With r2SCAN+rVV10, we obtain for the barium indium antimonide BaIn<sub>2</sub>Sb<sub>4</sub> (space group Pnma, orthorhombic) (element: Sb) a difference between the highest and lowest ¹²¹Sb site isomer shifts of 3.21 mm/s and a quadrupole coupling eQV_zz of ¹²¹Sb of 16.42 mm/s.
Calculations on half-Heusler MgNiSb (element: Sb) with r2SCAN yield a difference between the highest and lowest ¹²¹Sb site isomer shifts of 0.00 mm/s and a quadrupole coupling eQV_zz of ¹²¹Sb of 0.00 mm/s.